| Crystal | Space group | System | Method | Remark | Conduction-band effective mass [mₑ] | experimental value |
|---|---|---|---|---|---|---|
| C4H8Cl2N8Zn | P21/c | at 3 GPa | r2SCAN+rVV10 | - | 2.16 | - |
| chalcopyrite copper aluminum diselenide | - | +1.5% (100) biaxial strain | GGA-PBEsol | - | 0.11 | - |
| silver tetracyanoborate | P-43m | - | PBEsol+D3(BJ) | - | 2.82 | - |
| lithium gallium nitride | Ia-3 | -1% (110) biaxial strain | r2SCAN+D3(BJ) | - | 0.35 | - |
| ordered SnSe0.75Te0.25 | - | 2D sheet | r²SCAN | - | 0.19 | - |
| Hf2TiSiO8 | Cmm2 | -3% (001) biaxial strain | GLLB-SC | doubtful | 2.60 | - |
| AgLi2PSe4 | I-42m | - | DFT-LDA | doubtful | 0.41 | - |
| CsNa2Sb | Fm-3m | - | HSEsol | - | 0.28 | - |
| Zn3InAlS6 | R3 | - | r²SCAN | - | 0.26 | - |
| 51R-silicon carbide | - | +1.2% [0001] uniaxial strain | r²SCAN | doubtful: the result may have an error that comes from the set-up or the analysis | 0.57 | unstrained SiC (alpha, wurtzite, P63mc): electron mass 0.6 m_e (300 K) |
| C5H4N2O2 | P2_1/m | - | HSE06+D3 | - | 2.73 | - |
| C10H12As2O4 | P-1 | - | r2SCAN+D3(BJ) | - | 1.72 | - |